Simulation summary

copper containing trace antimony at 320 °C under an applied −1.5 GPa was studied in PBEsol barriers and modes in the five-frequency model (remark: positive pressure is hydrostatic tension), where its log₁₀ solute diffusivity (cm²/s) equals -17.26.

Within PBEsol barriers and modes in the five-frequency model, aluminum containing trace silicon at 265 °C under an applied −1.5 GPa (remark: positive pressure is hydrostatic tension) is found to have a log₁₀ solute diffusivity (cm²/s) of -15.33.

Ag in Rh at 750 °C and −0.5 GPa was studied in PBEsol barriers and modes in the five-frequency model (remark: positive pressure is hydrostatic tension), where its log₁₀ solute diffusivity (cm²/s) equals -20.76.

copper containing trace thallium at 237 °C under an applied +0.5 GPa was studied in PBEsol barriers and modes in the five-frequency model (remark: positive pressure is hydrostatic tension), where its log₁₀ solute diffusivity (cm²/s) equals -19.34.